Computed values

1. amorphous indium gallium zinc oxide with an atomic ratio of In:Ga:Zn = 1:1:2, O atom (bonded to 1 In and 2 Ga at 1.81 to 2.13 Å), sample 2, generated by quenching, no defect introduced: r²SCAN (remark: such values missed their lab check; a learned potential made the glass) ¹⁷O NMR quadrupolar coupling parameter C_Q 6.13 MHz, quadrupolar asymmetry parameter ηQ 0.21
2. amorphous indium gallium zinc oxide with an atomic ratio of In:Ga:Zn = 1:3:2, O atom (bonded to 1 In, 1 Ga and 2 Zn; 3.21 Å from the defect) at interstitial H (charge +1; as a hydroxyl; nearest metals Zn at 2.4 Å, In at 2.4 Å, Zn at 2.5 Å, Zn at 2.7 Å and Zn at 2.7 Å): LAK on r2SCAN geometries (remark: such values missed their lab check; a learned potential made the glass) ¹⁷O NMR quadrupolar coupling parameter C_Q -2.65 MHz